| Compound | Symmetry | Case | Method | Remark | Result |
|---|---|---|---|---|---|
| oxygen vacancy with incorporated nitrogen near the interface between amorphous HfO₂ and the amorphous In₃GaZn₂O₈ beneath it | - | in the amorphous HfO₂, 0.0 Å away from interface 2 | HSE06 | one site in one model | total spin moment in charge state +2 1 Bohr magnetons; length of the shortest bond formed by the N atom, with O, charge state +2 1.329 Å; q_IAO(N), charge state +2 -0.34 e; max. Hirshfeld spin per atom (N, q = +2) 0.58 Bohr magnetons |
| α-quartz silica | #154 | defect pair of a substitutional Ga impurity at the Si site and interstitial H, charge -1, spin 1/2, about C1 symmetry, nucleus: O with 1 Si at 1.58 Å and 1 Ga at 1.84 Å, 1.84 Å from the atom with the most spin | r2SCAN on HSE06 geometries | this charge is never the stable one | ¹⁷O NQCC -3.42 MHz; ∫(ρ↑ − ρ↓) dV over the atom's Voronoi cell 0.083 electrons |
| isolated neutral Cr–I atom pair | - | state: lowest found, energy reference: free atoms | scalar-relativistic PBE0 | not checked against measurements | interatomic potential at 0.7 Å 642.8 eV; interatomic potential at 0.8 Å 404.1 eV; interatomic potential at 0.9 Å 264.2 eV; interatomic potential at 1 Å 174.1 eV; interatomic potential at 1.1 Å 114.3 eV; interatomic potential at 1.2 Å 75.53 eV |
| the reaction CCF2* → CCF* + F* on Ir(111) | - | - | optB88-vdW//rev-vdW-DF2 | the same calculation in rev-vdW-DF2 missed its lab check | energy barrier for the surface reaction from the adsorbed initial state 0.86 eV |